DFT results

amorphous SiO$_2$ with a surface OH density of 4.1 nm⁻², band of the C-C stretch of CH3 bonded to C (mixed with the N-C stretch of CH3 bonded to N; the higher in wavenumber of 2 such; one mode per cell) at the reacting site before the step (O)2Hf(NEtMe)2* + H2O → (O)2Hf(NEtMe)(OH)* + HNEtMe (earlier: Hf(NEtMe)4 binds at O-H and loses NEtMe as HNEtMe, then the grafted group loses NEtMe as HNEtMe to another O-H), cell area 1.5 nm² | rev-vdW-DF2 (remark: not checked against measurements; one small patch, and a learned potential made the glass) | infrared intensity (per cell, field normal to the surface): 250 km/mol